Calculated properties

Task: estimate the optB88-vdW//rev-vdW-DF2 result for the cyclic adsorbate cyclo[C(CHCH2)CHCHCHCH] on a Mo(110) slab (remark: the same calculation in rev-vdW-DF2 missed its lab check).
Answer: E_form using CH4 gas and H2 gas as references 4.65 eV

Task: estimate the scalar-relativistic PBE0 result for an isolated H⁰–N⁰ atom pair (lowest electronic state found, head-on collision, by centre-of-mass energy) (remark: not checked against measurements).
Answer: minimum internuclear distance at a collision energy of 1 eV 0.706 Å, minimum internuclear distance at a collision energy of 3 eV 0.664 Å, minimum internuclear distance at a collision energy of 10 eV 0.573 Å, minimum internuclear distance at a collision energy of 30 eV 0.4489 Å, minimum internuclear distance at a collision energy of 100 eV 0.293 Å and minimum internuclear distance at a collision energy of 300 eV 0.1625 Å

Task: estimate the optB88-vdW//rev-vdW-DF2 result for CH3CH2CHC* dissociation to CH3CHCHC* + H* at the (111) surface of nickel (remark: the same calculation in rev-vdW-DF2 missed its lab check).
Answer: transition-state energy relative to the adsorbed reactant 0.92 eV

Task: estimate the RPBE//rev-vdW-DF2 result for the reaction Mo(N(CH3)2)(NH2)* → Mo(HN(CH3)2)(NH)* on Mo/N-terminated β-Mo2N(001) (remark: this method puts whole depositions too far uphill).
Answer: ΔE of reaction with adsorbates at infinite separation 0.62 eV

Q: What does r2SCAN+rVV10 give for tetragonal (P42/nmc) Hf0.5Zr0.5O2 with Si on 6.25% of the cation sites (clamped to the polar phase's (001) plane at 0% biaxial strain, in its own lowest orientation, one quasi-random Hf15Zr15Si2O64 cell) (remark: the tetragonal cell is distorted, and is tetragonal only on average)?
A: The mean net Bader charge of Si is 3.31 e, the mean net Bader charge of Hf is 2.73 e, the mean net Bader charge of Zr is 2.69 e and the mean net Bader charge of O is -1.38 e.

Q: What does one-shot HSE06 on r2SCAN+rVV10 orbitals and geometries give for a free-standing (101) film of 5 cation layers cut from tetragonal (P42/nmc) ZrO2 (indexed on a 3.6 × 3.6 × 5.2 Å cell, at +1.5% biaxial strain, bare) (remark: not checked against measurements; it may have no barrier to the lower form; only metastable; the k-mesh can miss a band edge)?
A: The electron affinity from the bulk CBM, averaged over both surfaces is 2.44 eV.

Task: estimate the HSE06 result for O_i defect in a TiN(001)/a-HfO2/TiN(001) capacitor stack with an added O areal density of 5.2 nm⁻² (1.8 Å from the electrode's outer plane at interface 2, 8.6×10¹³ per cm²) (remark: one site in one model; the defect moves or rebonds away from this site; includes a wider rearrangement of the stack; only its sign was checked against measurements).
Answer: Δφbn (positive if EWF rises) 0.22 eV

Q: What does r2SCAN give for a hydrogen interstitial defect (H_i) in diamond (carbon) (charge +1, C1 but nearly C2 symmetry, local vibrational mode: the 2nd highest of 2)?
A: The H→D isotope shift of the defect's harmonic vibrational frequency is -352.0 1/cm and the ν(H)/ν(D) (harmonic, H → D at the defect) is 1.230.